Simulation summary

r2SCAN gives CaO<sub>6</sub> (No. 68) an energy of formation of -0.70 eV per atom.
r2SCAN gives KYMgTe<sub>3</sub> (No. 63) an energy of formation of -1.44 eV per atom.
r2SCAN+U gives Mn<sub>2</sub>FeOF<sub>5</sub> (No. 31) an energy of formation of -2.67 eV per atom.
r2SCAN predicts that ScCoSi (No. 189) (no spin) has an energy of formation of -0.61 eV per atom.
r2SCAN gives CdCrO4 (Cmcm) an energy of formation of -1.71 eV per atom.
r2SCAN gives CuInO(AsO<sub>4</sub>) (No. 15) an energy of formation of -1.34 eV per atom.
r2SCAN gives TiVSn (No. 164) (no spin) an energy of formation of -0.12 eV per atom.
HSE06 gives Hf<sub>3</sub>Ta<sub>2</sub>O<sub>11</sub> (No. 52) an energy of formation of -3.30 eV per atom.
r2SCAN gives Ba<sub>2</sub>ZnGa<sub>2</sub>Si (No. 187) an energy of formation of -0.52 eV per atom.
r2SCAN+rVV10 gives In<sub>2</sub>ZrBr<sub>6</sub> (No. 87) an energy of formation of -1.24 eV per atom.
r2SCAN predicts that W<sub>9</sub>O<sub>25</sub>Cl<sub>4</sub> (No. 2) has an energy of formation of -2.14 eV per atom.
Measurements on AlOCl (orthorhombic) find a formation enthalpy of -793.3 kJ/mol (298 K). r2SCAN predicts that AlOCl (aluminum oxychloride) (No. 137) has an energy of formation of -2.57 eV per atom.